Calculated properties

Q: What does r2SCAN give for a Ga atom (bonded to 4 O; 3.42 Å from the defect) at an O vacancy holding one H (charge -1; as H on metal; the missing O was bonded to 1 In and 3 Zn; nearest metals In at 1.4 Å, Zn at 2.2 Å, Zn at 2.4 Å, Zn at 3.0 Å and In at 3.2 Å) in InGaZnO₄ (amorphous) (remark: such values missed their lab check; a learned potential made the glass; metals trap two of the electrons, and in HSE06 such forms are almost never as stable as charge +1; includes a lasting rearrangement of the glass)?
A: The quadrupole interaction constant C_Q of the ⁷¹Ga nucleus is 9.5 MHz and the asymmetry ηQ of the quadrupole coupling tensor is 0.12.